Simulation summary

DFT-r2SCAN run on Hf₄C₃S in Cmmm finished: mean density of states in a window of roughly ±0.2 eV centred on EF = 0.218 states/eV per atom, Voigt–Reuss–Hill shear modulus = 158.3 GPa, Young's modulus E in the Hill approximation = 383.2 GPa, polycrystalline Poisson's ratio ν (Hill average) = 0.210, longitudinal wave speed cL in a polycrystal = 6.009 km s⁻¹, transverse elastic wave velocity in the polycrystal = 3.639 km s⁻¹
DFT-PBEsol run on La₄PdAg₃ in Pmm2 (remark: without LO-TO splitting) finished: highest Γ-point phonon frequency = 127 1/cm
DFT-r2SCAN run on SrMg₅Te₆ in C2/m finished: average Mg-site bond length (6 nearest neighbors) = 3.013 angstrom
HSE12 run on Cs₂AgAuTe₂ in P-6m2 finished: calculated band gap = 0.46 eV